DFT results

According to HSE06+D3(BJ)//r²SCAN+rVV10, Zn_4/Ge(100)-p(2×2), clean, asymmetric dimers (before reaction with the surface) (remark: the same calculation in r2SCAN+rVV10 missed its lab check; may include a change of the surface itself) has a heaped or upright form energy, taken relative to the flat-lying form of 0.72 eV.